Calculated properties

compound & space group & system & method & remark & result \\
\hline
HgBrI & No. 115 & Te at the Br position, 12.5% Te substitution & PBE+D3(BJ) & - & total magnetization of the cell 1 Bohr magnetons; maximum spin magnetic moment on a single atom 0.328 Bohr magnetons \\
thallium monochloride & No. 225 & neutral missing Cl atom, simulation box of 32 atoms & PBE & doubtful & total magnetization of the cell 0.479 Bohr magnetons; maximum spin magnetic moment on a single atom 0.020 Bohr magnetons \\
rh-diindium trioxide & - & neutral missing In atom, simulation box of 30 atoms & PBE & - & total magnetization of the cell 3 Bohr magnetons; maximum spin magnetic moment on a single atom 0.482 Bohr magnetons \\
Nb2YLaO8 & No. 5 & Re at the Nb position (site 2 of 2), sublattice concentration 1/4 & PBEsol & - & total magnetization of the cell 2 Bohr magnetons \\
NiAs2O6 & No. 162 & neutral Ni self-interstitial, simulation box of 27 atoms & PBE & doubtful: the moment doesn't fit the electron count, so bands are partly filled on this k-mesh & total magnetization of the cell 6.219 Bohr magnetons; maximum spin magnetic moment on a single atom 1.393 Bohr magnetons \\
CsO3Cl & No. 11 & Se at the Cl position, 25% Se substitution & AM05 & - & total magnetization of the cell 1 Bohr magnetons; maximum spin magnetic moment on a single atom 0.247 Bohr magnetons \\
GaIn3Se3S & No. 156 & As at the S position, (0001) biaxial strain ε∥ = -3% (ordered-cell indexing), 1 of 4 sublattice sites & LDA & doubtful: the moment doesn't fit the electron count, so bands are partly filled on this k-mesh & total magnetization of the cell 0.553 Bohr magnetons; maximum spin magnetic moment on a single atom 0.099 Bohr magnetons \\
wurtzite gallium monoarsenide & No. 186 & Fe at the Ga position, sublattice concentration 1/18 & PBEsol & doubtful: the moment doesn't fit the electron count, so bands are partly filled on this k-mesh & total magnetization of the cell 4.212 Bohr magnetons; maximum spin magnetic moment on a single atom 2.976 Bohr magnetons \\
NiKPS4 & No. 136 & Ca at the K position, sublattice concentration 1/4 & PBEsol & doubtful: the moment doesn't fit the electron count, so bands are partly filled on this k-mesh & total magnetization of the cell 0.777 Bohr magnetons; maximum spin magnetic moment on a single atom 0.172 Bohr magnetons \\
Ga4PAs3 & No. 160 & Fe at the Ga position (site 1 of 4), -0.5% equibiaxial strain in (0001) ∥ cubic {111}, replacing 1 in every 16 & LDA & doubtful: the moment doesn't fit the electron count, so bands are partly filled on this k-mesh & total magnetization of the cell 3.454 Bohr magnetons; maximum spin magnetic moment on a single atom 2.688 Bohr magnetons \\
SnGeSiN4 & No. 8 & neutral missing Ge atom (6-fold site), simulation box of 28 atoms & vdW-DF & - & total magnetization of the cell 3.999 Bohr magnetons; maximum spin magnetic moment on a single atom 0.529 Bohr magnetons \\
2H-SiC & P63mc & neutral C vacancy, 48-atom cell & PBEsol & - & total magnetization of the cell 2 Bohr magnetons; maximum spin magnetic moment on a single atom 0.097 Bohr magnetons \\
K2SnO3 & Pnma & neutral K vacancy, 24-atom cell & r2SCAN & - & total magnetization of the cell 1 Bohr magnetons; maximum spin magnetic moment on a single atom 0.291 Bohr magnetons \\
spinel CdGa2O4 & Fd-3m & Zn substituting for Ga, 1 in 8 & PBE & - & total magnetization of the cell 0.999 Bohr magnetons; maximum spin magnetic moment on a single atom 0.120 Bohr magnetons \\
TiSi3C4 & No. 25 & neutral missing Si atom (site 2 of 2), simulation box of 32 atoms & PBE & - & total magnetization of the cell 2 Bohr magnetons; maximum spin magnetic moment on a single atom 0.759 Bohr magnetons \\
SrWO4 & C2/c & Nb substituting for W, 1 in 4 & PBEsol & - & total magnetization of the cell 1 Bohr magnetons; maximum spin magnetic moment on a single atom 0.156 Bohr magnetons \\